{"formula": "CaAuBi", "sg": "Cmc21", "case": "Mg substituting for Au, 1 in 8", "xc": "HSE06", "ΔE_sub [eV]": 0.77}
{"formula": "Hf3ZrPt4Pd8", "sg": "I4/mmm", "xc": "r²SCAN", "V/N [A^3/atom]": 15.9}
{"formula": "tetragonal Ti₄WRu₃ (110) surface", "sg": "P4/mmm, no. 123", "case": "4.3 Å film", "xc": "r²SCAN", "density of states within about 0.2 eV of the Fermi energy [states/eV per atom]": 0.882}
{"formula": "tetragonal Mo₅Sb₄", "sg": "I4/m, no. 87", "case": "Si_{Sb} defect, 1 in 12", "xc": "HSEsol", "density of states within about 0.4 eV of the Fermi energy [states/eV per atom]": 0.410}
{"formula": "monoclinic Cs₂CdAsH (100) surface", "sg": "P2₁/m, no. 11", "case": "7.2 Å film", "xc": "r²SCAN", "E_surf [J/m2]": 0.10}
{"formula": "orthorhombic Sc₂ZrO", "sg": "Cmmm, no. 65", "case": "neutral Xeᵢ defect, 36-atom cell, from the pure elements", "xc": "r²SCAN", "energy of formation [eV]": 7.53}
{"formula": "monoclinic Ge₁₀Si₅C", "sg": "Pm, no. 6", "xc": "HSEsol", "density of states within about 0.4 eV of the Fermi energy [states/eV per atom]": 0.051}
{"formula": "perovskite LuGaO₃ (100) surface", "sg": "Pnma, no. 62", "case": "11.0 Å film", "xc": "LDA", "valence band maximum below the vacuum level [eV]": 6.58}
{"formula": "Pt3Cu2Al3", "sg": "P4mm", "case": "neutral Al vacancy (next to 4 Al, 4 Cu and 4 Pt), 32-atom cell", "xc": "HSEsol", "density of states within about 0.4 eV of the Fermi energy [states/eV per atom]": 0.292}
{"formula": "Ir₃Sn₄", "case": "film, in (10-11) orientation,, about 7 Å thick", "xc": "BEEF-vdW", "calculated E_gap [eV]": 0.00}
{"formula": "trigonal Ba₂Sr₇", "sg": "P-31m, no. 162", "case": "neutral Ba_{Sr} defect (next to 6 Ba and 6 Sr), 27-atom cell, Ba-rich", "xc": "r²SCAN+D3(BJ)", "energy of formation [eV]": 0.10}
{"formula": "tetragonal RuRhNi₂ (100) surface", "sg": "I-4m2, no. 119", "case": "3.6 Å film", "xc": "HSE06", "calculated E_gap [eV]": 0.00}
{"formula": "monoclinic Au₄Ag₅In (100) surface", "sg": "C2/m, no. 12", "case": "14.5 Å film", "xc": "r²SCAN", "E_surf [J/m2]": 1.06}
{"formula": "trigonal Mg₃MnN₃", "sg": "P3, no. 143", "case": "neutral V_{Mn} defect, 42-atom cell", "xc": "MGGAC", "remark": "doubtful: the moment doesn't fit the electron count, so bands are partly filled on this k-mesh", "total magnetic moment per cell [μ_B]": 0.815, "max. atomic spin moment ms [μ_B]": 1.984}
{"formula": "monoclinic K₄Y₂Sb₂Se₇I", "sg": "Cm, no. 8", "case": "far pair", "xc": "HSE06", "calculated widest band gap in the vicinity of the Fermi level [eV]": 1.625, "calculated energy of the lowest unoccupied state relative to the highest occupied state [eV]": 1.625}
{"formula": "In2HfSiO7", "sg": "Cm", "xc": "PBEsol", "arithmetic mean of the Voigt and Reuss shear moduli [GPa]": 43.10, "Hill-averaged Young's modulus [GPa]": 115.9, "highest zone-center phonon frequency of the computed cell [cm-1]": 1019, "Poisson's ratio from the Hill-averaged bulk and shear moduli": 0.344, "polycrystalline P-wave velocity [km s⁻¹]": 5.446, "polycrystalline transverse sound velocity [km s⁻¹]": 2.654}
{"formula": "MgCu2Zn3O6", "sg": "P31m", "xc": "PBEsol", "density of states within about 0.4 eV of the Fermi energy [states/eV per atom]": 0.532, "spin polarization near the Fermi level [%]": -46.67, "max. atomic spin moment ms [μ_B]": 0.588}
{"formula": "Ca2Ag", "sg": "I4/mmm", "case": "(100) surface, 3.7 Å film", "xc": "r²SCAN", "E_surf [J/m2]": 0.74}
{"formula": "monoclinic Zn₄SbPN₆", "sg": "Cm, no. 8", "xc": "B3LYP", "calculated E_gap [eV]": 2.90}
{"formula": "Sc4Ru2GaSn", "sg": "R-3m", "case": "Cd substituting for Ga, 1 in 4", "xc": "HSE06", "ΔE_sub [eV]": 0.93}
{"formula": "orthorhombic HfTi₂Sb (001) surface", "sg": "Cmcm, no. 63", "case": "5.9 Å film", "xc": "HSE06", "workfunction [eV]": 3.88}
{"formula": "hexagonal Nb₂V₃Fe (10-10) surface", "sg": "P6₃/mmc, no. 194", "case": "4.3 Å film", "xc": "r²SCAN", "workfunction [eV]": 4.12}
{"formula": "TaFePt2", "sg": "I4/mmm", "case": "(100) surface, 5.7 Å film", "xc": "EAM (force field)", "E_surf [J/m2]": 2.37}
{"formula": "monoclinic Sc₅SiS₅", "sg": "C2/m, no. 12", "case": "neutral V_{Sc} defect (site 3 of 3), 44-atom cell", "xc": "LDA", "density of states within about 0.4 eV of the Fermi energy [states/eV per atom]": 0.180}
{"formula": "tetragonal Ta₇Nb (100) surface", "sg": "I4/mmm, no. 139", "case": "4.6 Å film", "xc": "MACE-MPA-0 (machine-learned potential)", "E_surf [J/m2]": 2.20}
{"formula": "Sr3Pt7Au2", "sg": "C2/m", "xc": "BEEF-vdW", "density of states within about 0.4 eV of the Fermi energy [states/eV per atom]": 0.513}
{"formula": "tetragonal Mg₄Ag₃Ga", "sg": "P4/mmm, no. 123", "case": "Cd_{Ag} defect (site 2 of 2), 1 in 12", "xc": "r²SCAN", "remark": "doubtful", "density of states within about 0.4 eV of the Fermi energy [states/eV per atom]": 0.269}
{"formula": "trigonal SrCaAu₂Ga₂ (11-20) surface", "sg": "P-3m1, no. 164", "case": "6.8 Å film", "xc": "r²SCAN", "E_surf [J/m2]": 1.03}
{"formula": "monoclinic InGa₇P₇As", "sg": "Cm, no. 8", "case": "neutral Ga_{P} defect (site 1 of 4), 32-atom cell", "xc": "r²SCAN", "avg. 1NN radial relaxation around the defect (+ outward, − inward) [angstrom]": 0.063, "displacement d_max of the most displaced host atom [angstrom]": 0.148}
{"formula": "cubic TaW (311) surface", "sg": "Fd-3m, no. 227", "case": "7.7 Å film", "xc": "r²SCAN+rVV10", "E_surf [J/m2]": 3.91}
{"formula": "tetragonal Zn₂OSe", "sg": "I-42d, no. 122", "case": "As_{Se} defect, 1 in 8", "xc": "PBEsol", "remark": "doubtful: the moment doesn't fit the electron count, so bands are partly filled on this k-mesh", "calculated energy of the lowest unoccupied state relative to the highest occupied state [eV]": 0.000}
{"formula": "Ti8CN4", "sg": "R-3m", "case": "neutral Ti vacancy (3-fold site), 26-atom cell", "xc": "PBEsol", "density of states within about 0.4 eV of the Fermi energy [states/eV per atom]": 0.503}